Computed values

When B1 AlN (-1.5% biaxial strain parallel to (110)) is calculated with DFT-HSE06, the theoretical bandgap energy is 5.85 eV. In the lab, unstrained AlN (wurtzite, P63mc) shows a band gap of 6.23 eV (direct).

We ran DFT-r2SCAN on BaSrPb2O6 (Fm-3m) (remark: doubtful: it includes the strain energy of another functional's geometry) and found that its ΔEf is -1.86 eV atom⁻¹.